At the PBEsol, Reuss's bound at 300 K level, Sr2TiTaO6 (I4/m, #87) shows a Reuss-averaged bulk modulus at 300 K (PBEsol) of 170 GPa.